Calculated properties

compound, symmetry, method, result
cesium potassium copper antimonide (CsK4CuSb2), R-3m, r2SCAN+rVV10, Sb 5s PDOS per atom integrated over occupied states 1.7; centroid of the occupied Sb 5s PDOS (E_VBM = 0) -8.05 eV; Sb 5p PDOS per atom integrated over occupied states 4.7; centroid of the occupied Sb 5p PDOS (E_VBM = 0) -1.04 eV
CuAuSn6, C2/m, r2SCAN, Cu 3d PDOS per atom integrated over occupied states 9.7; band center ε_3d − EF of occupied Cu states -3.79 eV; Au 5d PDOS per atom integrated over occupied states 9.5; band center ε_5d − EF of occupied Au states -5.37 eV; Sn 5s PDOS per atom integrated over occupied states 1.6; band center ε_5s − EF of occupied Sn states -6.95 eV
intermetallic Pt14CuGa, Amm2, r2SCAN, Pt 5d PDOS per atom integrated over occupied states 8.9; band center ε_5d − EF of occupied Pt states -3.39 eV; Cu 3d PDOS per atom integrated over occupied states 9.8; band center ε_3d − EF of occupied Cu states -2.30 eV; Ga 4s PDOS per atom integrated over occupied states 1.2; band center ε_4s − EF of occupied Ga states -7.65 eV
EuNi2Si2N, I4/mmm, r2SCAN, Si 3p PDOS per atom integrated over occupied states 2.5; band center ε_3p − EF of occupied Si states -4.35 eV; N 2p PDOS per atom integrated over occupied states 4.3; band center ε_2p − EF of occupied N states -5.37 eV